Simulation summary

| Compound | Functional | Remark | Result |
|---|---|---|---|
| Ni in place of one Al atom 4.9 Å below the Al/Sc-terminated Al3Sc(111) surface | r²SCAN+rVV10 on rescaled rev-vdW-DF2 geometries | the same calculation in rev-vdW-DF2 missed its lab check on pure metals | substitution energy E_sub (Ni from FM bulk Ni, Al to bulk Al) 0.15 eV |
| Zn-substituted tetragonal MoSi2(112) (Si-terminated, one Si → Zn, site depth 2.5 Å) | r²SCAN+rVV10 on rescaled rev-vdW-DF2 geometries | the same calculation in rev-vdW-DF2 missed its lab check on pure metals | ΔE_sub (Zn from Zn(s), Si to Si(s)) 1.08 eV; impurity segregation energy, E(this site) − E(same site type 4.4 Å deep) -0.10 eV |